DFT results

| Crystal | System | Functional | Remark | Result |
|---|---|---|---|---|
| pristine cubic TaN(100), distorted | reaction MoO2Cl2 → MoO2Cl* + Cl* at a full inhibitor layer of pyridine (bound by pyridine → C5H4N* + ½ H2; 5.2 per nm²), slab cell with a surface area of 1.54 nm² | r2SCAN+rVV10 | not checked against measurements; the adsorbed precursor is ionized, so this holds only at about one per cell; the ideal slab's distortion is peculiar to this cell; the reference layer relaxed to a lower form | activation barrier relative to the adsorbed state 2.69 eV |
| bare Ru(0001) surface | tricarbonyl(trimethylenemethane)ruthenium adsorbed on a full inhibitor layer of p-toluidine (bound by toluidine → C7H8N* + ½ H2; 1.9 per nm²), slab cell with a surface area of 1.57 nm² | optB88-vdW//r2SCAN+rVV10 | not checked against measurements; it binds more strongly between the inhibitors | molecular adsorption energy (negative if bound) -0.63 eV |
| wurtzite-structure (B4) CoO(0001) with 5.7 bridging OH per nm², standing in for the native oxide of cobalt | trimethoxy(propyl)silane adsorbed, slab cell with a surface area of 1.40 nm² | HSE06-D3(BJ)//r2SCAN+rVV10 | not checked against measurements; includes a rearrangement of the surface | molecular adsorption energy (negative if bound) -1.45 eV |
| bare Cu(100) surface | reaction [C6H5N]H* + Hf(NMe2)4 → [C6H5N]Hf(NMe2)3* + HNMe2 (Hf(NMe2)4 = tetrakis(dimethylamido)hafnium) at a full inhibitor layer of aniline (bound by aniline → C6H6N* + ½ H2; 3.9 per nm²), less one molecule per cell,, 1.01 nm² supercell, gas pressure 10 Pa | transition-state theory on rev-vdW-DF2//r2SCAN+rVV10 | not checked against measurements; with estimated vibrations | log10(r_net / s⁻¹) per site at 150 °C, competing reactions neglected -10.9; log10(r_net / s⁻¹) per site at 250 °C, competing reactions neglected -9.9; log10(r_net / s⁻¹) per site at 350 °C, competing reactions neglected -9.1 |
| bare C54-TiSi2(001) | reaction Mo(PhEt)2 → C16H19Mo* + H* (by C-H scission; Mo(PhEt)2 = bis(ethylbenzene)molybdenum), 1.57 nm² cell, gas at 10 Pa | transition-state theory on optB88-vdW//r2SCAN+rVV10 | r2SCAN+rVV10 missed its lab check on sticking probabilities; a higher saddle may lie on the way; a structure isn't fully relaxed; assumes that the H is carried off; crowded by its periodic images; the adsorbed molecule has a nearly broken bond; the slab has a lower form | log10(r_net / s⁻¹) per site at 150 °C, competing reactions neglected 4.2; log10(r_net / s⁻¹) per site at 250 °C, competing reactions neglected 4.1; log10(r_net / s⁻¹) per site at 350 °C, competing reactions neglected 4.1; log10(r_net / s⁻¹) per site at 450 °C, competing reactions neglected 4.0 |
| pristine (100) surface of TiN | tricarbonyl(trimethylenemethane)ruthenium adsorbed on a full inhibitor layer of p-toluidine (bound by toluidine → C7H8N* + ½ H2; 5.6 per nm²), less one molecule per cell,, 1.78 nm² supercell, gas pressure 10 Pa | transition-state theory on rev-vdW-DF2//r2SCAN+rVV10 | not checked against measurements; its electronic state is in doubt; with estimated vibrations | log10 of the equilibrium fractional coverage by the intact molecule at 250 °C, ignoring reactions -10.4 |
| bare W(110) surface | tetrakis(dimethylamido)hafnium adsorbed on a full inhibitor layer of pinacolborane (bound by HBpin → BC6H12O2* + ½ H2; 2.7 per nm²), less one molecule per cell,, 1.48 nm² supercell, gas pressure 10 Pa | transition-state theory on r2SCAN+rVV10 | not checked against measurements; with estimated vibrations | log10 of the equilibrium fractional coverage by the intact molecule at 250 °C, ignoring reactions -4.8 |
| bare Rh(111) | tricarbonyl(trimethylenemethane)ruthenium adsorbed on a full inhibitor layer of (dimethylamino)trimethylsilane (bound by SiMe3(NMe2) → SiC5H14N* + ½ H2; 2.0 per nm²), less one molecule per cell,, 0.99 nm² cell | r2SCAN+rVV10 | crowded by its periodic images; r2SCAN+rVV10's magnetism here may be an artefact; the inhibitors move aside, over an unknown barrier | shortest distance from the molecule's C to the surface's Rh 1.99 Å; vertical distance of the precursor's Ru above the undisturbed layer's highest heavy atom -2.4 Å; net Bader charge of the adsorbed molecule -0.96 e |
| hydroxylated m-HfO₂(1̄11) (2.3 terminal OH/nm², 2.3 bridging OH/nm²) | tetrakis(dimethylamido)hafnium adsorbed on a full inhibitor layer of aniline (bound by aniline + OH* → C6H6N* + H2O; 4.6 per nm²), slab cell with a surface area of 1.31 nm² | optB88-vdW//r2SCAN+rVV10 | not checked against measurements | molecular adsorption energy (negative if bound) -0.86 eV |
| amorphous Al₂O₃ with a surface F density of 7.2 nm⁻² | HfCl4 adsorbed on a full inhibitor layer of (dimethylamino)trimethylsilane (bound by SiMe3(NMe2) → SiMe3(NMe2)*; 0.9 per nm²), 1.11 nm² supercell, gas pressure 10 Pa | transition-state theory on optB88-vdW//r2SCAN+rVV10 | not checked against measurements; one patch of a glass that a learned potential made; the slab has a lower form; with estimated vibrations | log10 of the equilibrium fractional coverage by the intact molecule at 250 °C, ignoring reactions -0.6 |
| bare Pt(111) | H2O adsorbed on a full inhibitor layer of ethanol (bound by EtOH → C2H5O* + ½ H2; 4.2 per nm²), 1.67 nm² cell | RPBE//r2SCAN+rVV10 | r2SCAN+rVV10 missed its lab check on layers' densities and losses | molecular adsorption energy (negative if bound) -0.11 eV |
| hydroxylated wurtzite ZnO(0001), with 5.6 bridging OH per nm² | reaction Ru(EtCp)2 → Ru(EtCp)* + EtCp* (Ru(EtCp)2 = bis(ethylcyclopentadienyl)ruthenium), 1.08 nm² cell, gas at 10 Pa | transition-state theory on HSE06-D3(BJ)//r2SCAN+rVV10 | r2SCAN+rVV10 missed its lab check on sticking probabilities; crowded by its periodic images; the polar slab has an unscreened field; the saddle covers only part of the step | Arrhenius activation energy at 250 °C, relative to the adsorbed state 1.65 eV; log10 of the rate constant from the adsorbed state in s⁻¹ at 250 °C -2.9; log10 of the backward rate constant (s⁻¹) at 250 °C 0.1; log10(forward TOF / s⁻¹) at 250 °C, without the back reaction -6.2 |
| a-Si₃N₄ with 4.3 NH₂/nm² and 4.3 NH/nm² | reaction CCTBA → Co2(CO)5(C6H10)* + CO (CCTBA = dicobalt hexacarbonyl tert-butylacetylene), 1.16 nm² supercell, gas pressure 10 Pa | transition-state theory on optB88-vdW//r2SCAN+rVV10 | not checked against measurements; a lower, reacted state exists; its edge-sharing tetrahedra may be unusually reactive; one patch of a glass that a learned potential made; the reference surface relaxed to a lower form; the slab has a lower form | kB T² d ln k_des/dT for the gaseous product at 250 °C 0.22 eV; log10 of the rate coefficient for desorption of the gaseous product in s⁻¹ at 250 °C 11.9 |
| bare Mo(110) | reaction HfCp2Me2 → HfC6H8* + C5H5* + CH3* (in which further bonds part too; HfCp2Me2 = bis(cyclopentadienyl)dimethylhafnium), 1.12 nm² cell | RPBE//r2SCAN+rVV10 | not checked against measurements; other bonds change too | reaction energy with the products still adsorbed and the surface annealed, referenced to the separated reactants -0.68 eV |
| amorphous MoO₃ with an OH density of 4.1 nm⁻², as a model of native Mo oxide | reaction O-[C4H12NSi]* + HfCl4 → O-HfCl3* + [C4H12NSi]Cl at a full inhibitor layer of bis(dimethylamino)dimethylsilane (bound by SiMe2(NMe2)2 + H* → SiC4H12N* + C2H7N; 2.0 per nm²), less one molecule per cell,, slab cell with a surface area of 1.46 nm² | rev-vdW-DF2//r2SCAN+rVV10 | not checked against measurements; a surface atom is drawn up, over an unknown barrier; one patch of a glass that a learned potential made; the reference layer relaxed to a lower form | reaction energy to the adsorbed products, relative to the separated reactants -0.62 eV; reaction energy from the separated reactants to the separated products -0.16 eV |
| disordered RuO₂ layer on Ru(0001), with 3.8 OH per nm² (a model of ruthenium's native oxide) | reaction [C5H7O2]* + Ru(tmm)(CO)3 → [C5H7O2]Ru(tmm)(CO)2* + CO (Ru(tmm)(CO)3 = tricarbonyl(trimethylenemethane)ruthenium) at a full inhibitor layer of acetylacetone (enol) (bound by Hacac + OH* → C5H7O2* + H2O; 2.5 per nm²), less one molecule per cell,, 1.57 nm² supercell, gas pressure 10 Pa | transition-state theory on optB88-vdW//r2SCAN+rVV10 | not checked against measurements; a structure isn't fully relaxed; an upper limit; from a constrained structure, not a true saddle; its electronic state is in doubt; one patch of a glass that a learned potential made; the final products' energy is unknown; the true top may be higher; with estimated vibrations | log10(r_net / s⁻¹) per site at 150 °C, competing reactions neglected -20.8; log10(r_net / s⁻¹) per site at 250 °C, competing reactions neglected -17.1; log10(r_net / s⁻¹) per site at 350 °C, competing reactions neglected -14.5 |